Calculated properties

crystal, space group, method, result
B6 Ga2 Ni21, "Fm-3m, #225", r²SCAN, plasma energy 2.84 eV; RMS Fermi velocity 2.41 ×10⁵ m/s; ρλ 17.3 ×10⁻¹⁶ Ω m²; transport spin polarization 11 %
Ca1 Ga2 Pd1 Zn1, "I-4m2, #119", r²SCAN, "plasma energy 6.22 eV; RMS Fermi velocity 7.98 ×10⁵ m/s; ρλ 10.5 ×10⁻¹⁶ Ω m²; ω_p,min 6.17 eV; maximum Drude plasma frequency 6.30 eV; resistivity–mean free path product along the best axis 10.1 ×10⁻¹⁶ Ω m²"
MgAg2Bi, P4/mmm, r²SCAN, "plasma energy 5.30 eV; RMS Fermi velocity 10.7 ×10⁵ m/s; ρλ 19.4 ×10⁻¹⁶ Ω m²; ω_p,min 4.06 eV; maximum Drude plasma frequency 5.82 eV; resistivity–mean free path product along the best axis 16.5 ×10⁻¹⁶ Ω m²"
In3 Ir1 La4, "P4/mmm, #123", r²SCAN, "plasma energy 3.55 eV; RMS Fermi velocity 4.23 ×10⁵ m/s; ρλ 18.5 ×10⁻¹⁶ Ω m²; ω_p,min 2.39 eV; maximum Drude plasma frequency 4.01 eV; resistivity–mean free path product along the best axis 14.8 ×10⁻¹⁶ Ω m²"